DFT results

At the DFT-r2SCAN level, P on Si's site with added H near the interface of SiO2 on Si0.75Ge0.25(001) strained to Si (distance from interface 1 into the Si0.75Ge0.25: 3.5 Å) (remark: one site in one model; one charge is only metastable; the passivant doesn't stay bonded at the defect; the same calculation in HSE06 missed its lab check) shows a thermodynamic charge-state transition energy (+2/0) from the valence band top of Si0.75Ge0.25 of -0.11 eV and a thermodynamic charge-state transition energy (+1/0) from the valence band top of Si0.75Ge0.25 of -0.21 eV.